{"formula": "C7H5P", "sg": "Pc", "xc": "r2SCAN+D3(BJ)", "mean distance from the P site to its 2 nearest neighbours [Å]": 1.726}
{"formula": "C14H18Ag2Cl4P2", "sg": "C2/m", "xc": "r2SCAN+D3(BJ)", "mean distance from the P site to its 2 nearest neighbours [Å]": 1.715}
{"formula": "C5H3Cl2HgI2P", "sg": "C2/c", "xc": "r2SCAN+D3(BJ)", "mean distance from the P site to its 2 nearest neighbours [Å]": 1.718}
{"formula": "AlIn2PN4", "sg": "Pm", "xc": "DFT-r2SCAN", "mean distance from the P site to its 2 nearest neighbours [Å]": 1.610}